Computed values

Task: estimate the DFT-PBEsol result for Ag4CuIn5 intermetallic in P3m1.
Answer: mean density of states in a window of roughly ±0.2 eV centred on EF 0.341 states/eV per atom

Q: What does mBEEF give for VTaCS2 in P3m1?
A: The mean density of states in a window of roughly ±0.2 eV centred on EF is 0.304 states/eV per atom.

Task: estimate the TM result for VTa2TiN4 (vanadium tantalum titanium nitride) in P3m1.
Answer: mean density of states in a window of roughly ±0.2 eV centred on EF 0.404 states/eV per atom

Task: estimate the optB88-vdW result for Hf2Pt3Ru3 intermetallic in Pmmm.
Answer: mean density of states in a window of roughly ±0.2 eV centred on EF 0.912 states/eV per atom